Simulation summary

PdPt3S4 in P42/m, Bi substituting for S, 1 in 16 | DFT (r2SCAN) | substitution energy 2.67 eV
zinc-blende HgTe, Ni_Hg defect, 1 in 16 | DFT (PBEsol) (remark: doubtful) | substitution energy 0.71 eV
BaSi2 in P6/mmm, Cs_Ba defect, 1 in 12 | hybrid DFT (HSE06) (remark: doubtful: it includes the strain energy of another functional's geometry) | substitution energy 2.01 eV
Ti2NiAu in P4mm, Mn substituting for Ni, 1 in 8 | DFT (r2SCAN) | substitution energy 0.48 eV
Heusler GaCo2Fe, Al_Fe defect, 1 in 8 | DFT (PBEsol) | substitution energy -0.77 eV
IrGe4 in P3121, Mo_Ge defect (site 1 of 3), 1 in 24 | MACE-MPA-0 (machine-learned potential) | substitution energy 1.04 eV
CuBS2 in I-42d, Se_Cu defect, 1 in 8 | r²SCAN+rVV10 | substitution energy 4.04 eV
Ag3PSe4 in Pmn21, Cr_P defect, 1 in 4 | DFT (r2SCAN) | substitution energy -0.31 eV
L12 Ni3Pt in Pm-3m, Si_Pt defect, 1 in 8 | DFT (r2SCAN) | substitution energy -0.90 eV
WMoSeTe3, Bi substituting for Te (site 1 of 3) in a sheet, 1 in 18 | WC (remark: doubtful: it includes the strain energy of another functional's geometry) | substitution energy 1.56 eV
Al7Cu in P4/mmm, Au_Cu defect, 1 in 4 | vdW-DF (remark: doubtful: it includes the strain energy of another functional's geometry) | substitution energy -0.22 eV
SnGaMg5 in P4/mmm, In_Ga defect, 1 in 8 | hybrid DFT (HSE06) | substitution energy 0.33 eV
Ru2MoZr3Si3 in Cm, Hf_Zr defect (site 1 of 2), 1 in 9 | PET-MAD-S 1.6 (machine-learned potential) | substitution energy 0.05 eV
MgB7 in Imma, Ga_B defect (site 5 of 5), 1 in 56 | SevenNet-0+D3(BJ) (machine-learned potential) | substitution energy 1.73 eV
AlMgB4 in P6/mmm, Ag_Mg defect, 1 in 4 | r²SCAN+D3(BJ) (remark: doubtful: it includes the strain energy of another functional's geometry) | substitution energy 2.33 eV
Na2SnBr4 in Cmmm, Tl substituting for Sn, 1 in 4 | SCAN+rVV10 (remark: doubtful: it includes the strain energy of another functional's geometry) | substitution energy 0.54 eV